First-principles data

- CaTaNbRu3 (I4/mmm): DFT-PBEsol E_form -0.2 eV/atom
- Ti6N2O (P-31m), (10-10) surface, 17.8 Å film: DFT-PBEsol surface energy σ 2.8 J m-2
- BaPtAuBiSb (P21/m), (010) surface, 9.6 Å film: DFT-r2SCAN mean nearest-neighbor separation 2.870 Å, slab thickness between the outermost nuclei 8.120 Å, shortest interatomic distance 2.588 Å
- In4Ga3P2As5 (Cm): DFT-HSE06 calculated maximum bandgap in the neighbourhood of the Fermi energy 0.486 eV, calculated energy of the lowest unoccupied state relative to the highest occupied state 0.486 eV
- (11-20)-oriented BiSF surface (P6_3mc), 4.0 Å slab: DFT-HSE06 calculated direct gap Eg,dir 3.420 eV
- NaTl3Br4 (Cmmm), Te-for-Br substitution (next to 2 Na and 4 Tl), with 25% tellurium: r2SCAN+rVV10 (remark: doubtful) M_tot per cell 0.334 Bohr magnetons, maximum atom-resolved spin moment 0.127 Bohr magnetons
- Mg3CdZn2Se6 (Cm), neutral F interstitial defect, 36-atom simulation cell: LMBJ calculated maximum bandgap in the neighbourhood of the Fermi energy 2.924 eV, calculated energy of the lowest unoccupied state relative to the highest occupied state 0.000 eV
- (10-11)-oriented Ni3Cu2 surface (R-3m), 4.3 Å slab: DFT-PBEsol calculated Eg 0.0 eV
- Ti3MoCo2, film, in (101) orientation,, film thickness ~9 Å, {310}-oriented with respect to the parent cubic axes, Rh in place of the outermost Co: DFT-PBEsol density of electronic states g(E) within roughly 0.2 eV on either side of the Fermi level 1.061 states/eV per atom, electron spin polarization in an energy window around EF 6.25 %, maximum atom-resolved spin moment 0.650 Bohr magnetons
- Ga3BN3P (P3m1): DFT-r2SCAN calculated maximum bandgap in the neighbourhood of the Fermi energy 0.698 eV, calculated energy of the lowest unoccupied state relative to the highest occupied state 0.698 eV
- CsRb2MgBr5 (Immm): DFT-PBEsol calculated maximum bandgap in the neighbourhood of the Fermi energy 3.783 eV, calculated energy of the lowest unoccupied state relative to the highest occupied state 3.783 eV
- FrGaP (Immm): PET-MAD-S 1.6 (machine-learned potential) lowest zone-center optical phonon frequency (negative if imaginary) 31.97 cm^-1
- ordered Cd0.75Zn0.25S0.75Se0.25 (Amm2), neutral S vacancy (next to 3 Cd and 1 Zn), 32-atom simulation cell: DFT-HSE06 average outward movement of the atoms coordinating the defect site -0.176 Å, maximum host-atom displacement 0.722 Å
- full-Heusler Co2FeAl, Sn-for-Al substitution, site fraction 1/8: PET-OMat-S (machine-learned potential) energy of substitution 1.5 eV
- Mg3Ga (R-3m), Si-for-Ga substitution (site 1 of 2), site fraction 1/8: DFT-r2SCAN density of electronic states g(E) within roughly 0.4 eV on either side of the Fermi level 0.353 states/eV per atom
- lacunar spinel V4GaSe8 (F-43m), Fe substituting for V, 25% Fe: HSEsol M_tot per cell 4 Bohr magnetons, maximum atom-resolved spin moment 2.887 Bohr magnetons
- magnesium indium selenide (MgIn2Se4) (I-42m), (1 0 1)-oriented surface, 15.5 Å slab: r2SCAN+SOC (remark: doubtful: it includes the strain energy of another functional's geometry) surface energy σ 0.5 J m-2
- YCuZnAl2 (I4mm), neutral Y interstitial, 25-atom simulation cell: DFT-r2SCAN (remark: doubtful: the average over energy may be far from the value at the Fermi level itself, and can even change the other way) density of electronic states g(E) within roughly 0.4 eV on either side of the Fermi level 0.348 states/eV per atom
- ordered AlP0.25Sb0.75 (R3m), neutral Sb vacancy (site 3 of 3), 32-atom host supercell, chemical potentials taken from the elemental phases: DFT-PBEsol E_f 3.3 eV
- Ag3Cu, film, in (0001) orientation,, ca. 9 Å thick, outermost silver exchanged for magnesium: DFT-r2SCAN density of electronic states g(E) within roughly 0.2 eV on either side of the Fermi level 0.318 states/eV per atom
- RuPt4Cu2Al (P4/mmm), neutral antisite Al on the Cu sublattice (next to 8 Pt and 4 Ru), 32-atom host supercell, chemical potentials taken from the elemental phases: DFT-PBEsol E_f -1.9 eV
- Ru4Co9Cu (P3m1), Au-for-Ru substitution (site 4 of 4), with 25% gold: DFT (LDA) (remark: doubtful) density of electronic states g(E) within roughly 0.4 eV on either side of the Fermi level 1.133 states/eV per atom, electron spin polarization in an energy window around EF -29.61 %, M_tot per cell 9.848 Bohr magnetons, maximum atom-resolved spin moment 1.733 Bohr magnetons
- Cs2Ag2HfSe4 (C222), Sc-for-Hf substitution, site fraction 1/4: DFT-HSE06 calculated maximum bandgap in the neighbourhood of the Fermi energy 2.656 eV, calculated energy of the lowest unoccupied state relative to the highest occupied state 0.000 eV
- FeCo3 (I4/mmm), (100) surface, 7.0 Å film: DFT-HSE06 net magnetization 2.2 μB per atom